Calculated properties

Sc3In3Al2N8 [No. 156], neutral Sc vacancy (V_Sc), 32-site supercell, all Δμ = 0 relative to the elemental phases; PBEsol; defect formation enthalpy ΔHf 9.7 eV
TaNbRu5Co [No. 123], neutral Ru vacancy (V_Ru) (next to 4 Nb and 8 Ru), 32-site supercell, all Δμ = 0 relative to the elemental phases; LDA (remark: doubtful: it includes the strain energy of another functional's geometry); defect formation enthalpy ΔHf 2.8 eV
Na2HgBr4 [Cmmm], neutral Hg-on-Na antisite, 28-atom cell, from the pure elements; rMS-RPBEl (remark: doubtful: it includes the strain energy of another functional's geometry); defect formation enthalpy ΔHf 3.7 eV
CaPbTi2O6 [No. 99], neutral Ca-on-Ti antisite (Ca_Ti) (site 2 of 2), 40-site supercell, all Δμ = 0 relative to the elemental phases; LDA (remark: doubtful: it includes the strain energy of another functional's geometry); defect formation enthalpy ΔHf 6.1 eV
BaInTaO5 [No. 15], neutral In-on-Ta antisite (In_Ta), 32-site supercell, all Δμ = 0 relative to the elemental phases; PET-OMat-S (machine-learned potential); defect formation enthalpy ΔHf 9.0 eV
ScPtPd2 [No. 123], neutral Sc vacancy (V_Sc), 32-site supercell, all Δμ = 0 relative to the elemental phases; r2SCAN; defect formation enthalpy ΔHf 5.2 eV
Ba2Ag3Al4Sn [No. 115], neutral Al vacancy (V_Al) (site 1 of 3), 30-site supercell, all Δμ = 0 relative to the elemental phases; r2SCAN+SOC (remark: doubtful: it includes the strain energy of another functional's geometry); defect formation enthalpy ΔHf 0.9 eV
Hf2TiV2Se10 [No. 164], neutral Li interstitial (Li_i), 45-site supercell, all Δμ = 0 relative to the elemental phases; r2SCAN+D3(BJ) (remark: doubtful: it includes the strain energy of another functional's geometry); defect formation enthalpy ΔHf -2.0 eV
TiSn2PtSe8 [No. 1], neutral Se vacancy (V_Se) (site 3 of 8), 24-site supercell, all Δμ = 0 relative to the elemental phases; vdW-DF2 (remark: doubtful: it includes the strain energy of another functional's geometry); defect formation enthalpy ΔHf 0.5 eV
ScNbRuRh [No. 216], neutral Nb-on-Rh antisite (Nb_Rh), 32-site supercell, all Δμ = 0 relative to the elemental phases; LDA (remark: doubtful: it includes the strain energy of another functional's geometry); defect formation enthalpy ΔHf 0.5 eV
Sc6Ag5Bi [No. 71], neutral Ag vacancy (V_Ag) (site 1 of 3), 24-site supercell, all Δμ = 0 relative to the elemental phases; r2SCAN; defect formation enthalpy ΔHf 1.2 eV
PbCl2 (plumbous chloride) [No. 225], neutral interstitial Cl (Cl_i), 24-site supercell, μ_Pb at the Pb-rich limit; HSE06 (remark: doubtful: it includes the strain energy of another functional's geometry); defect formation enthalpy ΔHf 3.1 eV
In7GaAs5Sb3 [No. 6], neutral As vacancy (V_As) (site 5 of 5), 32-site supercell, all Δμ = 0 relative to the elemental phases; PET-OMat-S (machine-learned potential) (remark: doubtful); defect formation enthalpy ΔHf 2.0 eV
Ca2Ag4Zn3Al [P-4m2], neutral Ag vacancy (site 2 of 3), 30-atom cell, from the pure elements; HSE06 (remark: doubtful: it includes the strain energy of another functional's geometry); defect formation enthalpy ΔHf 0.6 eV
K2LiAs [No. 63], neutral As-on-Li antisite (As_Li), 32-site supercell, all Δμ = 0 relative to the elemental phases; r2SCAN+D4; defect formation enthalpy ΔHf 0.6 eV
Y2Ni4Ga3Si [P-4m2], neutral Ni-on-Ga antisite (4-fold site), 30-atom cell, from the pure elements; SOGGA (remark: doubtful: it includes the strain energy of another functional's geometry); defect formation enthalpy ΔHf 1.0 eV